Zn at the Rh(111)/TiN(111) coincidence interface with Ti-terminated TiN (1 solute per 1.00 nm², 16:13 surface unit cell match, twist angle 13.9°, TiN strain -0.4% and -0.4%) was studied in PBEsol (remark: the same calculation in r2SCAN missed its lab check; an idealized interface, with no sites tried inside the TiN; the conductor would break within itself first), where its change in ideal work of separation per segregant atom, Rice-Wang thermodynamic model, segregant on the Rh fracture surface (negative if embrittling) equals -0.52 eV.
Within RPBE, hydrogen interstitial impurity at the Σ3 (111)[1-10] symmetric tilt grain boundary of CsCl-type RuAl (one impurity atom per 0.62 nm²) (remark: not checked against measurements; the fracture surfaces are metastable) is found to have a free-surface minus interface segregation energy per solute atom (Rice-Wang, negative = embrittling), with the most stable site on either fracture surface of -1.10 eV.
antimony on Si sites in the tetragonal WSi2(110) / Ta-terminated WC-type TaN(0001) coincidence interface (1 solute per 0.71 nm², 4:9 surface unit cell match, twist angle 0.2°, TaN strain 3.1% and 2.3%) was studied in PBEsol (remark: the same calculation in r2SCAN missed its lab check; an idealized interface, with no sites tried inside the TaN; the conductor would break within itself first), where its Rice-Wang embrittlement energy per solute atom, signed negative for embrittlers and positive for cohesion enhancers, solute ending up on the TaN fracture surface equals -2.75 eV.
O at the coincidence interface of Cu(111) with two sheets of graphene (one solute atom per 0.66 nm², matched at 12:13 surface cells, rotated by 16.1°, graphene strained by -1.5% and -1.5%) was studied in rev-vdW-DF2 (remark: the same calculation in r2SCAN missed its lab check; an idealized interface, with no sites tried inside the graphene), where its Rice-Wang work-of-separation change ΔW_sep per segregated atom ending up on the exposed graphene (positive if strengthening) equals 2.62 eV.
Within RPBE, molybdenum at the coincidence-lattice interface between Ru(0001) and the Si-terminated (111) face of cubic 3C-SiC (1 solute per 0.76 nm², 4:3 surface unit cell match, twist angle 30°, SiC strain 1.4% and 1.4%) (remark: the same calculation in r2SCAN missed its lab check; an idealized interface, with no sites tried inside the SiC) is found to have a change in ideal work of separation per segregant atom, Rice-Wang thermodynamic model, segregant on the Ru fracture surface (negative if embrittling) of 0.07 eV.
fcc Ir symmetric tilt Σ5 (210)/[001] GB with Mo solute (one impurity atom per 0.83 nm²) was studied in PBEsol (remark: only its sign in r2SCAN was checked against measurements; the fracture surfaces are metastable), where its free-surface minus interface segregation energy per solute atom (Rice-Wang, negative = embrittling), with the most stable site on either fracture surface equals -0.09 eV.
Within RPBE, interfacial Pt at coincident Mo(001)/TiN(001) (1 solute per 0.79 nm², 8:9 surface unit cell match, twist angle 45°, TiN strain -0.7% and -0.7%) (remark: the same calculation in r2SCAN missed its lab check; an idealized interface, with no sites tried inside the TiN) is found to have a change in ideal work of separation per segregant atom, Rice-Wang thermodynamic model, segregant on the Mo fracture surface (negative if embrittling) of 0.80 eV.
Within r2SCAN, Ni at the (10-12)[1-210] symmetric tilt grain boundary in hcp Ru (one solute atom per 0.69 nm²) (remark: only its sign was checked against measurements) is found to have a free-surface minus interface segregation energy per solute atom (Rice-Wang, negative = embrittling), with the most stable site on either fracture surface of -0.05 eV and a change in work of separation per unit area (solute at its most stable site on either fracture surface) of -0.01 J/m².